Calculated properties

Crystal & Space group & Case & Method & Remark & Net spin on the atom (in its Voronoi cell) [electrons] & Net s spin on the atom (in its PAW sphere) [electrons] & Net p spin on the atom (in its PAW sphere) [electrons] & Net d spin on the atom (in its PAW sphere) [electrons] & Net f spin on the atom (in its PAW sphere) [electrons] \\
\hline
HfO$_2$ & Pca2$_1$ & Lu substituting for Hf, charge +1, spin 1, about C1 symmetry, nucleus: Lu with 7 O at 2.13 to 2.39 Å, part of the defect, 2.35 Å from the atom with the most spin & HSE06 & a lower, rearranged state exists; the electron may be partly the host's own & 0.005 & -0.001 & 0.002 & -0.001 & 0.006 \\